formula & symmetry & system & theory & remark & CBM effective mass [m₀] \\
\hline
CsAlTe2 & C2 & - & r2SCAN meta-GGA & doubtful & 0.68 \\
AlVO$_4$ & No. 216 & - & BLYP & - & 3.71 \\
Li$_2$YScSe$_4$ & No. 10 & - & r2SCAN meta-GGA & doubtful & 0.56 \\
Cd5Zn3Se4Te4 & R3m & - & r2SCAN meta-GGA & - & 0.10 \\
B$_2$NP & No. 115 & - & r²SCAN-L & - & 0.35 \\
lithium aluminum diselenide (LiAlSe2) & I4/mcm & - & r2SCAN meta-GGA & - & 0.24 \\
ordered AgInZrTe$_{0.5}$Se$_{2.5}$ & No. 6 & - & r2SCAN meta-GGA & - & 0.96 \\
TiZr$_2$S$_3$Se$_3$ & No. 156 & - & r²SCAN+D3(BJ) & doubtful & 0.91 \\
ScCuSe$_2$ & No. 113 & - & optB88-vdW & - & 0.51 \\
NaICl$_2$ & No. 194 & - & DFT (PBEsol) & - & 0.56 \\
AgCu$_2$PSe$_4$ & No. 121 & - & HSE06 hybrid DFT & - & 0.13 \\
AuCuAl$_2$O$_4$ & No. 187 & - & TASK & - & 0.84 \\
Na3 O6 Sc1 Y2 & C2/m, #12 & - & r2SCAN meta-GGA & doubtful & 1.04 \\
ordered Mg$_{0.5}$Hg$_{0.5}$S & No. 166 & - & SCAN+rVV10 & doubtful & 0.40 \\
SrCaPI & R3m & - & HSE06 hybrid DFT & - & 0.44 \\
ordered AgAl$_{0.5}$Ga$_{0.5}$S$_{0.5}$Se$_{1.5}$ & No. 1 & - & r²SCAN-L & - & 0.16 \\
CuAgHgI$_4$ & No. 82 & - & rVV10 & - & 0.14 \\
SrZnO$_2$ & No. 166 & - & TASK & - & 0.66 \\
Ag$_2$Cu$_2$TiSe$_4$ & No. 121 & - & r²SCAN+SOC & - & 1.28 \\
TaIrSi & F-43m & - & rev-vdW-DF2 & - & 0.26 \\
YInCu$_2$O$_4$ & No. 164 & 1/1 SL & DFT (PBEsol) & - & 0.49 \\
PbTiF6 & Fm-3m & - & DFT-LDA & - & 3.48 \\
Cu$_2$CdTiS$_4$ & No. 121 & - & r2SCAN meta-GGA & - & 0.86 \\
K2HgSiS2Se2 & C2 & - & DFT (PBEsol) & - & 0.21 \\